LDA predicts that RP-structured Sr5Sn4O13 (σ = 0, space group Cmc2_1, a ≤ b in the ideal RP cell, single domain, T = 0 K, clamped lattice) (remark: not checked against measurements) has a static dielectric constant ε0 in the a direction of 16.2, a b-axis static dielectric constant of 16.2 and a static dielectric constant along c of 14.2.
HSE06 on r2SCAN+rVV10 geometries predicts that Y-doped polar orthorhombic HfO2 (Pca2₁) with Y on 12.5% of cation sites, compensating vacancies on 3.12% of O sites, and the dopants filling adjacent cation planes normal to b in turn (Hf28Y4O62 cell at zero stress, coherent polarization reversal along the Pbcm pathway, O ions moving across the cation planes) has a calculated Eg (at the transition state) of 5.02 eV.
optB88-vdW on rev-vdW-DF2 geometries predicts that an ordered monolayer of the carboxylic acid C12H24O3 (R-COOH → RCOO* + ½ H2, R = 11-hydroxyundecyl) on (111) face of bare aluminum (coverage 4.15 molecules nm⁻², 2 per surface cell) (remark: this kind of calculation missed its lab check; such changes were mostly too negative; noisy by about 0.05 eV; a thicker slab binds a little more weakly) has a work function difference (coated minus uncoated) of -2.22 eV.
PBEsol predicts that wurtzite ZnO with 25% Cd on the cation sublattice ((0001) film, equibiaxial strain 0%, one SQS realization, cell contents Zn36Cd12O48) (remark: not checked against measurements) has a unit-cell edge length a of 3.321 Å and a cell length c of 5.325 Å.
r2SCAN+rVV10 gives one NH3 molecule in borosilicate glass with an atomic ratio B:Si = 4:15 (modeled as Si30B8O72) (at one cell's bottleneck, in a ring of 8 Si, 2 B and 10 O atoms, centred 2.02 Å from the nearest atom of the undisturbed glass, closest contact H to O 2.28 Å, at the transition state) (remark: the glass is a bond-switching model) an atoms-in-molecules (AIM) net molecular charge of 0.04 e, a maximum intramolecular bond distance of 1.020 Å, a maximum host-atom displacement of 0.85 Å and a glass-network distortion energy ΔE_dist of 0.42 eV.
r2SCAN with half a core hole predicts that an O atom (of a hydroxyl; neighbours Zn at 2.06 Å (which has 4 O), Zn at 2.15 Å (4 O), In at 2.25 Å (6 O); H at 0.973 Å; 0.97 Å from the defect) at interstitial H (charge +1; as a hydroxyl; nearest metals Zn at 2.4 Å, Zn at 2.5 Å, In at 2.6 Å, Ga at 2.6 Å and Ga at 2.8 Å) in amorphous multicomponent oxide with In, Ga and Zn cations in a mole ratio of 4:1:1 (smeared by 1 eV, energy axis anchored to the peak position measured for ZnO) (remark: such values missed their lab check; a learned potential made the glass) has an O K-edge absorption onset at a cross section of 0.25 Mb of 533.71 eV, an O K-edge XAS centroid (528–548 eV) of 539.89 eV, an energy of the 1st of 4 peaks in the oxygen K-edge X-ray absorption spectrum of 536.0 eV, a position of the 2nd of 4 oxygen K-edge absorption peaks of 538.5 eV, an energy of the 3rd of 4 peaks in the O K-edge XAS spectrum of 543.0 eV and an O K-edge NEXAFS peak position (4th of 4) of 547.3 eV.
r2SCAN gives silver diffusing by the vacancy mechanism in orthorhombic rhodium monosilicide (RhSi) [#62] (at a Rh lattice site with a paired Rh vacancy, cell axes ordered b < a < c) a QB(Ag, TS) from Bader charge analysis of -0.24 e, a magnetic moment of Ag at the transition state of 0 μB, a saddle-point relaxation volume of 6.5 Å^3, a shortest Ag-Si interatomic distance at the saddle point of 2.50 Å and a shortest Ag-Rh interatomic distance at the saddle point of 2.91 Å.
RPBE//rev-vdW-DF2 predicts that the decomposition of CH3CH2OH* to CH3CHOH* + H* over Mo(110) in the presence of coadsorbed cyclopentadienyl (Cp) at 2.3 nm⁻² (supercell area of 1.75 nm²) has an ETS − E(separately adsorbed products) of 1.13 eV.
r2SCAN+rVV10 gives initially bare 4H-SiC(11-20), after adsorbing 3.7 O per nm² (1.07 nm² cell) (remark: a lower structure may exist; a rebuilt layer, which a real surface needn't reach) a nbb,broken per simulation cell of 10.
r2SCAN predicts that a beryllium-on-indium substitution paired with a vacancy on the phosphorus sublattice in zinc-blende indium monophosphide (charge +2, C3v symmetry, local vibrational mode: the 2nd highest of 4 found about its light atoms) (remark: the defect has a further local mode, which wasn't calculated; further local modes may be missing; less sure, as it changed much with one k-point; may lie within the host's longitudinal optical band) has a kinetic energy distribution (KED) fraction for the Be atom in the defect of 0.63, a maximum kinetic energy distribution (KED) fraction among the 3 phosphorus atoms 2.16 Å from the defect's beryllium of 0.08, a mode KE fraction on one P at 2.16 Å from defect Be (2nd highest of 3 values) of 0.08, a 3rd largest fractional contribution to the mode kinetic energy among the 3 P neighbors 2.16 Å away from the Be of the defect of 0.08 and a displacement angle θ relative to ⟨111⟩ (defect Be) of 0 deg.
optB88-vdW//rev-vdW-DF2 predicts that SiH2I adsorbed on Si-terminated TaSi2(10-12) precovered with 7.9 Br per nm² (1.53 nm² cell) (remark: the same calculation in rev-vdW-DF2 missed its lab check on clean surfaces; the surface itself rearranges; the layer rearranges into a higher form than its reference, and a lower one may exist; an adsorbed state may be short-lived; the layer has a lower arrangement that the search missed; may include a further rebuilding of the surface) has a formation energy E_f with respect to gaseous SiH4, HI and H2 of -0.63 eV and an E_ads − E_ads(clean surface), positive if weaker of 1.11 eV.
PBEsol ΔSCF on r2SCAN+rVV10 geometries predicts that a surface O atom (bonded to H and 3 Zn; donating an H bond to O; 1.8 Å below the adsorbate-free surface's top heavy atom) beside reacted hexafluoroacetylacetone (enol) (split into C5HF6O2 (on Zn) and H (on O)) on hydroxylated w-ZnO(10-10), 3.0 OH_t + 3.0 OH_b + 3.0 H2O per nm² (adsorbate coverage of 0.75 per nm²) (remark: its lab check passed, but had no case like this; other products may be lower) has an O 1s core ionization energy (relative to the vacuum level of the surface with no adsorbate, calibrated using one experimental peak) of 536.63 eV and a ΔBE(O 1s) vs. the substrate peak of 1.58 eV.
B3LYP-D4/C-PCM gives TS1 (Ga(OH)2(H2O)-AsH2 + HF, Ga–As cleavage, GaAs cluster model, aq.) (no further explicit waters, etchant at 1 mol/L, a path on which the metal first binds the new group; at this point: Ga-F forms, Ga-O breaks and H transfer) a length of the Ga–As bond to the leaving group of 2.416 Å, a modulus of the imaginary frequency ωi of 165 cm-1, an internuclear distance of the nascent Ga–F bond of 2.517 Å and an entering group–reaction centre–leaving group angle of 93 deg.
r2SCAN on r2SCAN+rVV10 geometries gives the reaction Ga-O + HCl → Ga-Cl + H-O of one molecule with one Ga-O bond in a-Ga2O3 (attack on Ga bonded to 6 O, cleaving one typical 2.01 Å bond to O that links 3 Ga, at 107° and 131° to that bond) (remark: the same calculation in r2SCAN+rVV10 missed its lab check on reaction energies; a learned potential made the glass; other bonds change too; the search is unsure in glasses with a metal; the molecule falls apart with no barrier) an overall reaction energy from the free gas molecule and guest-free glass to the product (negative if downhill) of 1.06 eV.
RPBE ΔSCF on r2SCAN+rVV10 geometries gives a C atom (bonded to 3 C and Ru, and to W of the surface) of intact adsorbed (2,4-dimethylpentadienyl)(ethylcyclopentadienyl)ruthenium on clean (110) surface of tungsten (adsorbate coverage of 0.88 per nm²) (remark: its lab check passed, but had no case like this; partly dissociated, with a bond stretched by over 18%) a BE(C 1s) relative to the Fermi edge with single-line experimental calibration of 284.92 eV.
ωB97M-V/SMD//B3LYP-D4 predicts that acid hydrolysis of the Si–N bond in the silicon nitride cluster model Si(OH)3-NHSiH3 by H3O⁺ in aqueous solution (+1 explicit H2O, [etchant] = 1 M, associative route) (remark: this method missed its lab check; the change with temperature is unreliable; with so few waters the barrier may be far off; ωB97M-V's Si-N barriers are far below those from measured etch rates) has a Gibbs energy of activation at 80 °C taken as the largest increase from the reactants or any preceding minimum of 31.7 kJ mol⁻¹, a log10 k (Eyring, per bond, k in s⁻¹, 80 °C, 1 M etchant) of 8.2, a Gibbs energy of activation at 160 °C taken as the largest increase from the reactants or any preceding minimum of 43.3 kJ mol⁻¹ and a log10 k (Eyring, per bond, k in s⁻¹, 160 °C, 1 M etchant) of 7.7.
r2SCAN predicts that SiGe (F-43m) with Zn on 3.12% of the Ge sites (7.3×10²⁰ cm⁻³) (ordered alloy, periodic array of neutral dopants, at the undoped r2SCAN lattice, no spin-orbit coupling) (remark: the same calculation in HSE06 missed its lab check) has a Drude effective mass for an equal density of holes in the rigid bands of the undoped host of 0.347 m_e and an unscreened plasma energy of the undoped host in the rigid-band approximation at the same hole concentration of 2.41 eV.
harmonic transition-state theory on r2SCAN+rVV10//rev-vdW-DF2 gives the C54-TiSi2(111) surface step SiH3N(CH3)2(a) → SiH2N(CH3)2(a) + H(a) (Si-terminated, 8.8 CH3/nm² preadsorbed) (supercell area of 1.36 nm²) (remark: the same calculation in rev-vdW-DF2 missed its lab check on clean surfaces' barriers; the surface itself rearranges; an adsorbed state may be short-lived; it may split as it lands; the barrier may be far too high, as the path may not begin at the reactant's lowest pose; the layer rearranges into a higher form than its reference, and a lower one may exist; may include a further rebuilding of the surface; may be too fast, as any rise to the separated fragments isn't counted) a log10 of the forward rate coefficient in s⁻¹ at 200 °C of 0.9, a log10 of the forward rate coefficient in s⁻¹ at 300 °C of 2.6 and a log10 of the forward rate coefficient in s⁻¹ at 400 °C of 3.9.
r2SCAN predicts that interstitial Si in MgZn3Se4 [P-43m] (an ordered alloy) has a Si–Se nearest-neighbour bond length for charge +2 of 2.50 Å, a Si–Se nearest-neighbour bond length for charge +1 of 2.37 Å, a Si–Zn nearest-neighbour bond length for charge 0 of 2.26 Å and a Si–Se nearest-neighbour bond length for charge -1 of 2.27 Å.
RPBE on r2SCAN+rVV10 geometries predicts that a shorted capacitor of polar (Pca21) Hf0.5Zr0.5O2 (001) between Si-ended CoSi2(001) electrodes (8 cation planes thick, ordered alloy, fluorite-type CoSi2 strained to fit the film, abrupt single-domain model, polarization counted from cubic fluorite, with 1 O removed for each outermost cation at its top interface) (remark: not checked against measurements; the electrode is strained by up to 5.1%; electrons in the film probably pin an interface's barrier) has a difference in average electron barrier height of the two interfaces (polarization up minus down) of -0.62 eV.
r2SCAN on r2SCAN+rVV10 geometries predicts that a Cl atom (bonded to W; Cl-W 2.30 Å) of intact adsorbed WOCl4 on Ir(111) slab with a p(2×2) array of O adatoms in threefold fcc positions (¼ monolayer) (adsorbate coverage of 0.98 per nm²) (remark: partly dissociated, with a bond stretched by over 18%; at best metastable, as a reacted form is lower; a bond of the surface opens) has a ground-state Bader charge of Cl of -0.49 e, a Bader charge on Cl in the core-hole state, including the charge of the hole of 0.06 e and a ΔN_Bader of the adsorbate (core-hole state minus ground state, overestimates charge transfer) of 0.76.
HSE06 gives Ti on Al's site next to Zn on Al's site in wurtzite AlN [P63mc] (in its lowest form at each charge) (remark: not checked against measurements) a ΔE^f (q = +1, EF = Ev, hydrostatic, ΔV/V0 = -1.5%) of 134 meV, a ΔE^f (q = +1, EF = Ev, hydrostatic, ΔV/V0 = +1.5%) of -133 meV, a formation enthalpy change of the defect in charge state +1 with -2% equibiaxial strain in the (001) plane, Fermi energy at the valence-band edge of 247 meV, a formation enthalpy change of the defect in charge state +1 with +2% equibiaxial strain in the (001) plane, Fermi energy at the valence-band edge of -244 meV, a strain-induced shift in formation energy for the lowest-energy defect orientation, uniaxial stress along [100], -1% strain, q = +1, EF = E_VBM of 36 meV and a strain-induced shift in formation energy for the lowest-energy defect orientation, uniaxial stress along [100], +1% strain, q = +1, EF = E_VBM of -46 meV.
r2SCAN gives a Zn atom (bonded to 4 O; 3.74 Å from the defect) at an O vacancy holding one H (charge +1; as H on metal; the missing O was bonded to 3 In and 1 Zn; nearest metals In at 2.1 Å, Zn at 2.4 Å, In at 2.6 Å, In at 2.7 Å and In at 3.0 Å) in amorphous ternary oxide containing indium and zinc in a mole ratio of 2 to 1 (remark: not checked against measurements; a learned potential made the glass; includes a lasting rearrangement of the glass; without the cell's charged background, about 0.2 eV higher per unit of positive charge; with the core hole its sign may differ) a Zn 1s BE shift (initial state only) vs. mean Zn BE of the defect-free film of -0.07 eV and an initial-state Zn 1s core-level binding energy shift relative to the same atom in the defect-free structure of 0.15 eV.
r2SCAN+rVV10//rev-vdW-DF2 predicts that the reaction Rh(C2H4)2(acac)* → Rh(CH3C(O)CHC(CH2)O)(C2H4)2* + H* on Rh(211) precovered with 4.5 Si per nm² (1.78 nm² cell, acac: acetylacetonate) (remark: the same calculation in rev-vdW-DF2 missed its lab check on clean surfaces' barriers; the slab's lower magnetic state isn't used; it binds differently on the clean surface) has a transition-state energy relative to that on the clean surface, both referenced to the gas phase of -0.12 eV.
PBEsol on r2SCAN geometries predicts that Ta-site Bi in amorphous Ta50N32O18 (site-averaged) (remark: not checked against measurements; a learned potential made the glass) has a substitutional formation energy referenced to bulk Bi and bulk Ta of 3.79 eV.
r2SCAN+rVV10 gives the band of the Ge-H stretch of GeH3 bonded to Si (the lower in wavenumber of 2 such; one mode per cell) at the reacting site after the step GeH4(g) → GeH3* + H* (at the two atoms of one dimer (bare Si and bare Sn)) on silicon (001) (clean, 2x1 reconstruction) (2.4 nm² surface cell) (remark: not checked against measurements; the product may have lower forms) an IR band intensity per simulation cell (electric field along the surface normal) of 7.4 km/mol.
transition-state theory on rev-vdW-DF2//r2SCAN+rVV10 predicts that the reaction Si2H6(g) + Cl* → SiH3* + SiH3Cl(g) (exchange with a surface group; the two bonds swap partners) at a surface Ge atom on Ge(001)-(2×1):Cl (2.56 nm² supercell) (remark: not checked against measurements) has a log10 of the gas-surface reaction rate in s⁻¹ per free site at a reactant gas pressure of 1 Torr and 300 °C of -13.0, a log10 of the gas-surface reaction rate in s⁻¹ per free site at a reactant gas pressure of 1 Torr and 400 °C of -10.8, a log10 of the gas-surface reaction rate in s⁻¹ per free site at a reactant gas pressure of 1 Torr and 500 °C of -9.1, a common logarithm of the rate constant in s⁻¹ for the adsorbed reactant to cross the barrier at 300 °C of -4.4 and a common logarithm of the rate constant in s⁻¹ for the adsorbed reactant to cross the barrier at 400 °C of -2.1.
PBEsol on r2SCAN geometries gives a germanium-on-boron substitution in hexagonal niobium diboride (NbB2) [#191] (remark: not checked against measurements) a defect formation energy of dissolved Ge, chemical potentials fixed by bulk Ge and bulk B of 4.55 eV.
HSE06 predicts that interstitial fluorine near the Si(001)/SiO2 interface (model 2) (1.3 Å into the Si from interface 1, bonded to 2 Si at charge +1 and to 1 Si at charge -1, EF at the Si VBM, vs. F2 molecules) (remark: one site in one model; includes a wider rearrangement of the stack; its rebonding leaves an atom further out short of a bond; the defect moves or rebonds away from this site; its depth differs with its charge; not checked against measurements) has a defect formation energy in charge state -1 of -2.78 eV.
binary-encounter-Bethe (BEB) theory on G0W0 levels//ωB97X-D3(BJ) predicts that gaseous NbO2Cl (name: chlorodioxoniobium) (remark: not checked against measurements) has an electron-impact ionisation rate coefficient for Maxwellian electrons at kT = 2 eV of 1.7e-16 m³/s, an electron-impact ionisation rate coefficient for Maxwellian electrons at kT = 3 eV of 1.7e-15 m³/s, an electron-impact ionisation rate coefficient for Maxwellian electrons at kT = 5 eV of 1.3e-14 m³/s and an electron-impact ionisation rate coefficient for Maxwellian electrons at kT = 10 eV of 7.1e-14 m³/s.
r2SCAN + one-dimensional multiphonon theory with HSE06 coupling predicts that a vacancy on the titanium sublattice in rutile (titanium(IV) oxide) (overall spin moment 1 μB when the defect charge is -1, 0 μB when it is -2, metastable arrangement when it is -2) (remark: one charge is never the lowest (negative U); depends on the cell's size; the host also self-traps holes; from an extrapolated curve; near or past the s-wave limit, so it only shows fast capture; such values missed their lab check badly, and real capture can be far faster) has a direct MPE hole capture cross section at 300 K (initial charge -2) of 6.5e-15 cm².
PBEsol on r2SCAN geometries gives Cr migration by the vacancy mechanism in HfN [Fm-3m] (on Hf's site, paired with a vacancy of Hf) (remark: the same calculation in r2SCAN missed its lab check) a Q at fixed vacancy concentration of 3.23 eV.